| crystal | symmetry | functional | remark | SF, summed over both spins [Å⁻²] | Fermi velocity averaged over the Fermi surface [×10⁵ m/s] | DOS at EF [states/(eV atom)] |
|---|---|---|---|---|---|---|
| CrB-type VB | Cmcm, #63 | r2SCAN+SOC | not checked against measurements | 22.7 | 4.65 | 0.286 |
| NbRh | Pmma, #51 | r2SCAN+SOC | not checked against measurements; the lattice has imaginary phonons at 295 K in one or more functionals | 37.2 | 4.90 | 0.818 |
| YCo2Si2 | I4/mmm, #139 | DFT (r2SCAN) | not checked against measurements | 20.5 | 5.08 | 0.420 |
| α-ThSi2-type LaSi2 | - | DFT (r2SCAN) | not checked against measurements | 21.3 | 7.29 | 0.458 |